Simulation summary

- wurtzite ZnSe (P63mc): MGGAC me* 0.17 mₑ; vs lab value: ZnSe (F-43m): electron mass = 0.14 m_e (298 K)
- BaYNaTe3 (Cmcm): GGA-PBEsol B0 34 GPa
- InGa5P6 (#25): LDA calculated band gap 1.30 eV
- UAuSb2 (#129), +2% biaxial strain in the (001) plane: r²SCAN electronic DOS in a window of about ±0.4 eV centered on the Fermi energy 0.805 states/eV per atom, maximum spin magnetic moment on a single atom 2.458 μB
- Pt2Tl3 (#164): HSE B0 88 GPa
- HfCuIr2Co2Al2 (#115): MACE-MPA-0 (machine-learned potential) stiffness matrix element C44 108.8 GPa, ν_VRH 0.330, polycrystalline longitudinal sound velocity 5.019 km s⁻¹, speed of sound (shear waves, polycrystal) 2.529 km s⁻¹, Debye temperature from elastic wave velocities 352.3 K
- Ta2CrSi2C5 (#156): PET-OMat-S (machine-learned potential) stiffness matrix element C44 36.65 GPa, ν_VRH 0.336, polycrystalline longitudinal sound velocity 6.212 km s⁻¹, speed of sound (shear waves, polycrystal) 3.084 km s⁻¹, Debye temperature from elastic wave velocities 447.7 K
- RuRh2In3 (#139), +2.25% biaxial strain in the (001) plane: r²SCAN lattice parameter a 4.634 Å, c 18.84 Å, crystal density 10.70 g/cm3, mean nearest-neighbour distance 2.792 Å, smallest first-neighbour distance of rhodium 2.789 Å, longest center-to-vertex distance in the Rh coordination polyhedron 2.806 Å
- Ir3CuAl4 (#47): PET-OMat-S (machine-learned potential) E_form -0.76 eV atom⁻¹
- Ca2GeO4 (#40): r²SCAN me* 0.44 mₑ
- Zr3Co2Cu3 (#189), -2.25% uniaxial strain along [0001]: GGA-PBEsol electronic DOS in a window of about ±0.2 eV centered on the Fermi energy 0.882 states/eV per atom, elastic strain energy 1.393 meV/atom, stress along the uniaxial loading direction (positive for tension) -1.715 GPa
- MgPt4Zn3 (I4/mmm), -2.4% biaxial strain in the (100) plane: r²SCAN electronic DOS in a window of about ±0.2 eV centered on the Fermi energy 0.198 states/eV per atom, elastic strain energy 13.62 meV/atom, average in-plane normal stress (+ tensile, − compressive) -6.589 GPa
- Ru2AgCu3 (Amm2), -1.5% uniaxial strain along [001]: r²SCAN longest center-to-vertex distance in the Cu coordination polyhedron 2.828 Å, average strain perpendicular to the loading direction 0.492 %
- Xe (#194): r2SCAN+D3(BJ) stiffness matrix element C13 1.16 GPa, stiffness matrix element C33 6.34 GPa, stiffness matrix element C44 1.56 GPa, ν_VRH 0.240
- TaHf2C2 (#166): MACE-MPA-0 (machine-learned potential) V/N 14.2 Å^3/atom
- C34H28N4 (C2/m): rVV10 lowest Γ-point phonon frequency excluding acoustic modes (imaginary reported as negative) 26.97 cm-1